Relaxed structures from a DFT study of Ru on Si's site at the perfect 60° dislocation in Si (Fd-3m)

They can include metastable forms and reference structures, such as a clean host or a free molecule. Learned potentials proposed many of the starting structures, and made any amorphous part.

The defect in the dipole's cell (RuSi575, charge +2), relaxed in r2SCAN:
576
Lattice="18.2425 -18.9558 -1.0481 21.6862 18.9558 0.6063 0 0 15.3992" pbc="T T T"
Si 23.829 -0.39 -0.159
Si 25.967 0.458 -0.154
Si 17.629 -2.752 -0.064
Si 19.806 -16.197 0.003
Si 15.469 -15.432 0.044
Si 22.094 -15.397 0.017
Si 20.049 -6.714 0.046
Si 22.262 -5.916 0.048
Si 15.475 -3.59 -0.001
Si 22.108 -3.549 -0.031
Si 24.319 -2.727 -0.006
Si 15.628 -13.08 0.121
Si 22.266 -13.027 0.066
Si 24.541 -12.263 0.109
Si 17.834 -12.248 0.077
Si 17.886 -9.886 0.098
Si 24.59 -9.867 0.107
Si 20.098 -9.08 0.075
Si 13.498 -6.829 0.136
Si 26.843 -6.639 0.126
Si 15.641 -5.944 0.076
Si 29.102 -3.303 0.145
Si 11.298 -3.168 0.134
Si 13.534 -9.149 0.162
Si 26.847 -9.067 0.169
Si 29.098 -5.756 0.189
Si 11.335 -9.884 0.33
Si 31.541 -2.64 0.344
Si 10.892 -0.92 0.324
Si 32.226 -0.334 0.443
Si 9.127 -6.136 0.47
Si 38.794 -0.422 0.509
Si 34.499 0.393 0.508
Si 6.911 -6.779 0.595
Si 9.145 -3.852 0.587
Si 34.939 2.729 0.699
Si 4.997 -2.741 0.752
Si 30.745 3.821 0.839
Si 33.014 6.766 0.857
Si 5.434 -0.405 0.963
Si 7.707 0.318 1.033
Si 1.141 0.413 0.969
Si 30.807 6.11 0.998
Si 8.392 2.628 1.129
Si 28.591 9.874 1.124
Si 29.048 0.979 1.169
Si 10.837 3.297 1.34
Si 10.837 5.75 1.295
Si 13.086 9.063 1.316
Si 26.411 9.095 1.329
Si 24.308 13.063 1.348
Si 17.675 5.917 1.437
Si 24.307 5.962 1.399
Si 13.092 6.638 1.361
Si 19.888 6.714 1.438
Si 26.482 6.766 1.404
Si 19.836 9.077 1.403
Si 15.343 9.861 1.375
Si 22.049 9.88 1.378
Si 22.099 12.24 1.394
Si 15.392 12.255 1.371
Si 17.666 13.021 1.411
Si 24.466 15.417 1.419
Si 15.621 2.732 1.499
Si 28.593 3.223 1.523
Si 17.831 3.552 1.522
Si 24.466 3.616 1.478
Si 17.834 15.39 1.46
Si 20.12 16.19 1.471
Si 22.321 2.766 1.561
Si 13.976 -0.447 1.671
Si 20.564 -0.394 1.746
Si 16.117 0.396 1.666
Si 27.223 -0.273 1.776
Si 22.748 0.434 1.763
Si 18.735 -15.397 1.939
Si 18.761 -3.554 1.878
Si 25.556 -3.475 1.949
Si 14.374 -2.798 1.915
Si 20.951 -2.741 1.872
Si 16.493 -16.233 1.962
Si 18.921 -13.035 1.994
Si 21.16 -12.231 1.991
Si 21.218 -9.86 2.001
Si 16.793 -9.091 2.027
Si 23.456 -9.068 2.022
Si 16.739 -6.735 2.003
Si 23.425 -6.684 1.985
Si 18.926 -5.916 1.962
Si 25.659 -5.866 2.028
Si 12.36 -3.902 2.041
Si 27.8 -2.594 2.005
Si 14.568 -12.258 2.052
Si 14.608 -9.921 2.084
Si 27.971 -9.916 2.111
Si 30.229 -6.619 2.138
Si 12.433 -6.184 2.11
Si 32.52 -5.883 2.243
Si 10.228 -9.16 2.286
Si 32.641 -3.499 2.278
Si 34.986 -2.761 2.343
Si 31.163 0.696 2.258
Si 10.228 -6.862 2.357
Si 35.492 -0.428 2.435
Si 37.76 0.382 2.449
Si 5.866 -5.962 2.544
Si 8.13 -2.943 2.544
Si 5.944 -3.636 2.65
Si 33.953 3.623 2.633
Si 31.768 2.915 2.673
Si 10.846 -0.888 2.77
Si 34.049 5.949 2.754
Si 2.19 -0.396 2.894
Si 4.475 0.41 2.93
Si 29.678 6.838 2.943
Si 8.568 -0.66 2.954
Si 4.944 2.749 2.99
Si 29.69 9.136 3.015
Si 7.292 3.472 3.056
Si 7.414 5.863 3.09
Si 9.704 6.605 3.196
Si 11.961 9.905 3.222
Si 25.317 9.922 3.228
Si 12.145 2.632 3.321
Si 27.617 5.79 3.251
Si 14.283 5.882 3.308
Si 16.52 6.694 3.349
Si 23.193 6.73 3.324
Si 16.481 9.074 3.311
Si 23.138 9.083 3.298
Si 18.721 9.861 3.327
Si 18.775 12.23 3.335
Si 25.35 12.251 3.261
Si 21.016 13.031 3.328
Si 25.719 3.025 3.385
Si 14.395 3.499 3.387
Si 21.006 5.923 3.37
Si 21.195 15.392 3.387
Si 23.439 16.22 3.369
Si 12.691 0.314 3.499
Si 18.992 2.754 3.469
Si 21.176 3.565 3.458
Si 17.225 -0.415 3.632
Si 19.392 0.408 3.632
Si 24.024 -0.27 3.711
Si 26.258 0.632 3.715
Ru 27.912 3.514 3.722
Si 15.483 -3.598 3.842
Si 22.143 -3.498 3.815
Si 11.219 -2.989 3.846
Si 17.633 -2.759 3.79
Si 24.373 -2.66 3.843
Si 19.806 -16.194 3.853
Si 15.428 -15.429 3.893
Si 22.091 -15.391 3.864
Si 22.265 -13.024 3.914
Si 17.832 -12.245 3.925
Si 17.89 -9.879 3.946
Si 20.105 -9.066 3.923
Si 20.065 -6.692 3.891
Si 15.636 -5.954 3.93
Si 22.283 -5.882 3.895
Si 15.62 -13.073 3.961
Si 24.539 -12.26 3.955
Si 24.59 -9.867 3.954
Si 13.527 -9.188 4.038
Si 26.846 -9.07 4.016
Si 13.505 -6.875 4.038
Si 26.839 -6.645 3.972
Si 29.091 -5.761 4.034
Si 29.085 -3.312 3.984
Si 11.317 -9.916 4.179
Si 31.506 -2.65 4.185
Si 32.05 -0.317 4.199
Si 9.135 -6.094 4.306
Si 34.389 0.41 4.321
Si 6.922 -6.762 4.44
Si 9.137 -3.796 4.412
Si 38.803 -0.427 4.36
Si 30.491 3.804 4.441
Si 34.875 2.743 4.546
Si 5.021 -2.743 4.619
Si 32.983 6.728 4.709
Si 1.129 0.418 4.811
Si 30.767 6.071 4.822
Si 5.535 -0.417 4.853
Si 7.878 0.297 4.97
Si 8.428 2.634 4.99
Si 28.598 9.886 4.965
Si 10.844 5.755 5.15
Si 26.458 6.786 5.078
Si 26.409 9.113 5.112
Si 10.854 3.305 5.199
Si 24.3 5.952 5.249
Si 13.096 6.641 5.213
Si 13.087 9.065 5.168
Si 15.344 9.862 5.227
Si 22.05 9.88 5.228
Si 22.101 12.241 5.247
Si 15.393 12.254 5.224
Si 24.314 13.06 5.207
Si 15.61 2.731 5.346
Si 24.463 3.604 5.308
Si 17.672 5.913 5.289
Si 19.886 6.71 5.291
Si 19.836 9.076 5.255
Si 17.667 13.017 5.261
Si 17.837 15.384 5.309
Si 24.48 15.417 5.282
Si 20.12 16.186 5.319
Si 22.31 2.77 5.392
Si 17.828 3.545 5.373
Si 13.843 -0.495 5.493
Si 16.013 0.383 5.499
Si 20.569 -0.398 5.561
Si 22.739 0.433 5.566
Si 18.764 -3.56 5.726
Si 20.952 -2.746 5.718
Si 27.266 -0.325 5.726
Si 28.815 2.711 5.682
Si 16.48 -16.229 5.798
Si 18.728 -15.401 5.784
Si 18.915 -13.039 5.843
Si 21.156 -12.236 5.84
Si 21.213 -9.865 5.85
Si 23.418 -6.694 5.834
Si 18.931 -5.92 5.81
Si 12.286 -3.737 5.803
Si 25.546 -3.498 5.8
Si 14.375 -2.804 5.752
Si 14.572 -12.277 5.904
Si 14.616 -9.949 5.941
Si 16.792 -9.094 5.875
Si 23.452 -9.077 5.869
Si 16.745 -6.736 5.851
Si 12.382 -6.062 5.925
Si 25.652 -5.883 5.875
Si 27.794 -2.648 5.867
Si 27.972 -9.911 5.961
Si 30.228 -6.61 5.988
Si 10.23 -9.151 6.128
Si 32.518 -5.871 6.09
Si 32.641 -3.48 6.121
Si 10.216 -6.847 6.196
Si 34.987 -2.755 6.183
Si 35.457 -0.416 6.241
Si 31.415 0.629 6.233
Si 37.742 0.385 6.277
Si 5.885 -5.959 6.398
Si 8.191 -2.944 6.417
Si 5.988 -3.629 6.512
Si 31.567 2.973 6.457
Si 33.825 3.646 6.452
Si 34.044 5.956 6.607
Si 2.169 -0.392 6.724
Si 4.436 0.421 6.74
Si 29.168 0.644 6.651
Si 4.943 2.754 6.83
Si 29.699 6.829 6.789
Si 8.77 -0.718 6.911
Si 7.291 3.487 6.896
Si 7.413 5.874 6.935
Si 29.692 9.132 6.859
Si 27.497 6.154 7.045
Si 9.704 6.611 7.045
Si 23.144 9.088 7.147
Si 11.962 9.911 7.072
Si 25.339 9.885 7.069
Si 25.371 12.228 7.107
Si 12.149 2.601 7.18
Si 14.392 3.49 7.241
Si 27.511 3.874 7.206
Si 14.28 5.875 7.16
Si 21.015 5.921 7.221
Si 16.516 6.69 7.2
Si 23.202 6.737 7.173
Si 16.479 9.07 7.161
Si 18.718 9.859 7.177
Si 18.772 12.228 7.186
Si 21.011 13.028 7.178
Si 21.187 15.389 7.235
Si 23.425 16.224 7.211
Si 19 2.754 7.318
Si 25.512 2.766 7.26
Si 21.188 3.563 7.31
Si 17.226 -0.41 7.444
Si 12.754 0.288 7.421
Si 23.823 -0.404 7.537
Si 19.407 0.407 7.457
Si 25.966 0.432 7.545
Si 17.628 -2.753 7.631
Si 19.807 -16.198 7.698
Si 15.399 -15.428 7.718
Si 22.094 -15.398 7.713
Si 20.045 -6.718 7.743
Si 22.258 -5.923 7.746
Si 15.474 -3.591 7.695
Si 22.103 -3.557 7.666
Si 24.314 -2.741 7.691
Si 15.614 -13.08 7.816
Si 22.266 -13.028 7.763
Si 17.825 -12.252 7.774
Si 24.541 -12.264 7.806
Si 17.88 -9.89 7.795
Si 24.59 -9.868 7.804
Si 20.093 -9.084 7.773
Si 13.495 -6.832 7.834
Si 26.842 -6.642 7.823
Si 15.639 -5.946 7.773
Si 29.096 -3.302 7.849
Si 11.298 -3.169 7.833
Si 13.529 -9.152 7.86
Si 26.847 -9.069 7.866
Si 29.097 -5.756 7.891
Si 11.328 -9.885 8.03
Si 31.543 -2.63 8.047
Si 10.893 -0.921 8.024
Si 9.128 -6.139 8.169
Si 38.792 -0.422 8.204
Si 32.263 -0.328 8.162
Si 34.515 0.4 8.217
Si 6.914 -6.789 8.296
Si 9.145 -3.854 8.286
Si 34.834 2.753 8.353
Si 4.997 -2.743 8.451
Si 30.744 3.825 8.55
Si 33.003 6.765 8.56
Si 5.435 -0.406 8.662
Si 7.709 0.318 8.732
Si 1.141 0.411 8.665
Si 30.788 6.111 8.685
Si 8.395 2.628 8.829
Si 28.596 9.86 8.824
Si 29.057 0.859 9.019
Si 10.839 3.297 9.04
Si 10.838 5.75 8.995
Si 26.442 6.803 9.032
Si 13.085 9.065 9.016
Si 26.398 9.123 9.003
Si 24.311 13.058 9.04
Si 28.623 3.121 9.096
Si 17.676 5.917 9.137
Si 24.293 5.932 9.098
Si 13.092 6.639 9.061
Si 19.89 6.712 9.137
Si 19.838 9.077 9.102
Si 15.343 9.863 9.075
Si 22.051 9.881 9.076
Si 22.1 12.241 9.093
Si 15.391 12.258 9.071
Si 17.665 13.022 9.11
Si 24.467 15.413 9.115
Si 15.623 2.732 9.198
Si 17.835 3.551 9.221
Si 24.45 3.578 9.19
Si 17.834 15.392 9.157
Si 20.12 16.19 9.169
Si 22.299 2.748 9.258
Si 13.977 -0.447 9.368
Si 20.537 -0.409 9.433
Si 16.119 0.396 9.362
Si 27.156 -0.317 9.519
Si 22.716 0.406 9.452
Si 16.467 -16.229 9.629
Si 18.718 -15.399 9.62
Si 18.752 -3.562 9.575
Si 14.376 -2.798 9.613
Si 20.94 -2.757 9.569
Si 18.915 -13.038 9.689
Si 21.156 -12.237 9.687
Si 21.212 -9.868 9.699
Si 16.789 -9.095 9.725
Si 23.451 -9.08 9.719
Si 16.734 -6.74 9.701
Si 23.415 -6.7 9.684
Si 18.921 -5.924 9.66
Si 25.65 -5.887 9.726
Si 12.361 -3.902 9.74
Si 25.537 -3.505 9.65
Si 27.779 -2.624 9.715
Si 14.562 -12.26 9.751
Si 14.604 -9.923 9.783
Si 27.971 -9.915 9.811
Si 30.229 -6.617 9.84
Si 12.434 -6.184 9.81
Si 32.52 -5.879 9.943
Si 10.231 -9.161 9.992
Si 32.643 -3.492 9.98
Si 34.99 -2.757 10.04
Si 31.213 0.691 10.004
Si 10.228 -6.861 10.058
Si 35.509 -0.426 10.138
Si 37.769 0.382 10.148
Si 5.868 -5.965 10.243
Si 8.13 -2.943 10.243
Si 5.945 -3.638 10.348
Si 33.933 3.619 10.345
Si 31.733 2.939 10.424
Si 10.848 -0.887 10.47
Si 34.041 5.947 10.459
Si 2.19 -0.399 10.591
Si 4.475 0.409 10.628
Si 8.57 -0.66 10.653
Si 4.944 2.749 10.687
Si 29.71 6.824 10.664
Si 29.692 9.126 10.726
Si 7.292 3.472 10.755
Si 7.414 5.864 10.789
Si 9.704 6.605 10.896
Si 11.961 9.906 10.923
Si 25.313 9.926 10.925
Si 12.147 2.632 11.021
Si 14.284 5.882 11.008
Si 27.544 6.045 10.951
Si 16.521 6.694 11.049
Si 23.194 6.727 11.023
Si 16.482 9.074 11.01
Si 23.137 9.082 10.995
Si 18.722 9.861 11.026
Si 18.775 12.231 11.033
Si 25.349 12.254 10.957
Si 21.016 13.032 11.027
Si 25.548 2.792 11.137
Si 14.397 3.499 11.087
Si 27.634 3.725 11.116
Si 21.006 5.919 11.07
Si 21.195 15.393 11.085
Si 23.44 16.215 11.067
Si 12.694 0.315 11.199
Si 18.99 2.752 11.172
Si 21.176 3.56 11.164
Si 17.221 -0.416 11.331
Si 19.388 0.404 11.331
Si 23.909 -0.391 11.407
Si 26.072 0.485 11.432
Si 19.797 -16.194 11.539
Si 15.483 -3.595 11.542
Si 22.105 -3.551 11.517
Si 11.221 -2.988 11.546
Si 17.634 -2.76 11.489
Si 24.323 -2.739 11.546
Si 15.448 -15.432 11.581
Si 22.085 -15.391 11.557
Si 22.262 -13.025 11.612
Si 17.83 -12.251 11.622
Si 17.883 -9.888 11.644
Si 20.096 -9.083 11.622
Si 20.046 -6.716 11.591
Si 15.639 -5.951 11.63
Si 22.261 -5.92 11.595
Si 15.62 -13.077 11.657
Si 24.537 -12.262 11.654
Si 24.588 -9.869 11.653
Si 13.538 -9.18 11.74
Si 26.845 -9.072 11.716
Si 13.509 -6.869 11.739
Si 26.837 -6.648 11.674
Si 29.09 -5.763 11.737
Si 29.081 -3.314 11.693
Si 11.332 -9.904 11.887
Si 31.51 -2.648 11.89
Si 32.084 -0.319 11.935
Si 9.138 -6.09 12.008
Si 34.415 0.404 12.03
Si 6.924 -6.759 12.14
Si 9.139 -3.793 12.112
Si 38.808 -0.426 12.06
Si 34.908 2.733 12.237
Si 5.02 -2.742 12.316
Si 30.784 3.785 12.436
Si 33.005 6.744 12.421
Si 1.132 0.416 12.509
Si 5.534 -0.416 12.552
Si 30.79 6.081 12.557
Si 7.877 0.298 12.669
Si 8.426 2.635 12.69
Si 28.6 9.888 12.675
Si 10.843 5.755 12.849
Si 26.43 6.851 12.848
Si 26.395 9.161 12.834
Si 10.853 3.305 12.899
Si 24.296 5.945 12.948
Si 13.096 6.641 12.912
Si 13.087 9.065 12.867
Si 15.345 9.861 12.925
Si 22.051 9.881 12.926
Si 22.101 12.242 12.945
Si 15.394 12.253 12.922
Si 24.315 13.055 12.91
Si 15.611 2.732 13.047
Si 24.454 3.591 13.047
Si 17.674 5.913 12.989
Si 19.889 6.709 12.991
Si 19.837 9.076 12.954
Si 17.668 13.018 12.959
Si 17.839 15.385 13.007
Si 24.481 15.414 12.982
Si 20.121 16.187 13.017
Si 22.303 2.757 13.103
Si 28.711 3.006 13.077
Si 17.829 3.545 13.075
Si 13.846 -0.493 13.195
Si 16.016 0.384 13.202
Si 20.547 -0.407 13.27
Si 22.712 0.414 13.275
Si 18.757 -3.564 13.429
Si 20.944 -2.755 13.421
Si 27.246 -0.31 13.418
Si 16.496 -16.232 13.493
Si 18.737 -15.401 13.48
Si 18.917 -13.039 13.541
Si 21.157 -12.237 13.54
Si 23.415 -6.698 13.535
Si 18.93 -5.924 13.512
Si 12.288 -3.733 13.503
Si 25.542 -3.5 13.504
Si 14.378 -2.801 13.453
Si 14.586 -12.273 13.606
Si 14.624 -9.946 13.644
Si 21.213 -9.867 13.55
Si 16.797 -9.092 13.576
Si 23.452 -9.079 13.57
Si 16.744 -6.736 13.553
Si 12.386 -6.057 13.627
Si 25.651 -5.884 13.578
Si 27.791 -2.631 13.571
Si 27.971 -9.911 13.662
Si 30.229 -6.614 13.687
Si 10.236 -9.141 13.832
Si 32.52 -5.876 13.789
Si 32.644 -3.488 13.821
Si 10.22 -6.84 13.897
Si 34.989 -2.759 13.883
Si 35.47 -0.423 13.949
Si 31.365 0.653 13.928
Si 37.752 0.384 13.98
Si 5.883 -5.954 14.097
Si 8.191 -2.942 14.117
Si 29.09 0.906 14.129
Si 5.987 -3.625 14.21
Si 33.986 3.625 14.207
Si 31.801 2.937 14.3
Si 34.067 5.95 14.314
Si 2.169 -0.391 14.424
Si 4.435 0.421 14.44
Si 4.936 2.755 14.528
Si 29.703 6.843 14.514
Si 8.769 -0.716 14.61
Si 7.287 3.487 14.595
Si 7.412 5.874 14.635
Si 29.699 9.143 14.569
Si 9.703 6.611 14.745
Si 27.498 6.167 14.786
Si 23.143 9.091 14.846
Si 11.961 9.908 14.772
Si 25.338 9.889 14.802
Si 25.37 12.233 14.82
Si 12.148 2.601 14.88
Si 14.391 3.49 14.941
Si 27.601 3.89 14.923
Si 14.28 5.875 14.86
Si 21.017 5.922 14.923
Si 16.516 6.69 14.899
Si 23.202 6.741 14.873
Si 16.48 9.07 14.86
Si 18.718 9.86 14.876
Si 18.772 12.228 14.885
Si 21.012 13.029 14.877
Si 21.187 15.39 14.935
Si 23.425 16.224 14.911
Si 19 2.755 15.022
Si 25.574 2.808 14.975
Si 21.188 3.562 15.016
Si 12.754 0.289 15.122
Si 17.227 -0.408 15.153
Si 19.409 0.409 15.17
